DFT results

RbNaHgF6 [P312] / SevenNet-0 (machine-learned potential) / formation energy: -1.73 eV/atom
SrTiIrIn [F-43m] / N12 / formation energy: -0.01 eV/atom